Simulation summary

MgScPt [Pnma], (001) surface, 12.4 Å film by PET-MAD-S 1.6 (machine-learned potential) => γ_surf 1.30 J m-2
Y2PdAuAl4 (010) [Amm2, orthorhombic], 6.5 Å slab by DFT (PBEsol) => γ_surf 1.61 J m-2
WPt4Cu3 (100) [I4/mmm, tetragonal], 9.7 Å slab by r²SCAN+SOC (remark: doubtful: it includes the strain energy of another functional's geometry) => γ_surf 2.28 J m-2
fluorite-type PtAl2 (311), 14.2 Å slab by BEEF-vdW (remark: doubtful: it includes the strain energy of another functional's geometry) => γ_surf 1.69 J m-2
In3NSb2 [I-4m2], (100) surface, 8.4 Å film by HSE06 hybrid DFT (remark: doubtful: it includes the strain energy of another functional's geometry) => γ_surf 0.25 J m-2
SC16 GaAs (001) [Pa-3, cubic], 6.9 Å slab by DFT-LDA (remark: doubtful: it includes the strain energy of another functional's geometry) => γ_surf 0.48 J m-2 [measured: GaAs (zinc-blende, F-43m): surface energy = 0.86 J/m² ((110) face)]
Sc3SiSe (001) [P2_1/m, monoclinic], 15.1 Å slab by DFT (PBEsol) => γ_surf 0.95 J m-2
Gd2Au2Sn (100) [P4/mbm, tetragonal], 3.9 Å slab by HSE03 (remark: doubtful: it includes the strain energy of another functional's geometry) => γ_surf 1.06 J m-2
SrIrSi [P213], (001) surface, 6.4 Å film by DFT (PBEsol) => γ_surf 1.25 J m-2
Y2InP (11-20) [R-3m, rhombohedral], 5.8 Å slab by r²SCAN+SOC => γ_surf 1.23 J m-2
orthorhombic YbCoO3 (001), 10.0 Å slab by MACE-MPA-0+D3(BJ) (machine-learned potential) => γ_surf 1.72 J m-2
Au4Cu4Sn (001) [I4/m, tetragonal], 8.7 Å slab by vdW-DF2 (remark: doubtful: it includes the strain energy of another functional's geometry) => γ_surf 0.45 J m-2
CaAlF6 [Fm-3m], (001) surface, 4.0 Å film by SevenNet-0 (machine-learned potential) => γ_surf 0.27 J m-2
Pt4Pd4Zn (110) [I4/mmm, tetragonal], 5.8 Å slab by PET-OMAD-S (machine-learned potential) => γ_surf 1.83 J m-2
In (001) [P4_132, cubic], 4.0 Å slab by DFT (PBEsol) => γ_surf 0.52 J m-2 [measured: In (phase not stated): mean surface energy = 0.674 J/m² (high temperature, printed temperature unit doubtful)]
SrNiGa3 (100) [I4mm, tetragonal], 4.3 Å slab by r²SCAN+rVV10 => γ_surf 1.16 J m-2